[DFT (r2SCAN)] shandite-type In2Co3S2: CIELAB lightness L* = 73, redness (a*) = 2, yellowness (b*) = 5, C* = 5
[DFT (r2SCAN)] SnInMgLa (Pmmm, no. 47), 119Sn Mössbauer resonance: isomer shift (IS) at the Sn site relative to CaSnO3 or SnO2 = 2.17 mm/s, Sn quadrupole splitting = -1.75 mm/s, zz component of the Sn electric-field-gradient tensor in its principal axis system = 20.2 ×10²¹ V/m², Sn-site field-gradient asymmetry parameter = 0.53
[DFT (r2SCAN)] AuCa2Si3 (Fmmm, no. 69): CIELAB lightness L* = 71, redness (a*) = -2, yellowness (b*) = -5, C* = 6
[r2SCAN+rVV10] Np3PbCs3S8 (R-3m, no. 166): net magnetization = 0.67 Bohr magnetons per atom
[DFT (r2SCAN)] Mg2K2Si2O7 (P-31m, no. 162): Pugh's ratio B/G = 1.52, vl = 8.32 km/s, transverse sound velocity = 4.93 km/s, Debye sound velocity vD = 5.46 km/s, Debye temperature = 723 K, κph,min = 2.0 W/(m K)
[DFT (r2SCAN)] CaRu4B4 (P42/nmc): closest B–B contact distance = 1.89 angstrom, shortest Ru–B bond length = 2.15 angstrom, shortest Ca–Ru bond length = 2.91 angstrom
[DFT (r2SCAN)] TlOsP2O8 (P-3, no. 147): absolute value of the spin moment μS at the Os site (SOC included) = 1.28 Bohr magnetons
[DFT (r2SCAN)] TiHfSbAs (P63mc, no. 186): reflectance at 450 nm = 48 %, reflectance at 550 nm = 46 %, reflectance at 633 nm = 47 %, reflectance at 650 nm = 47 %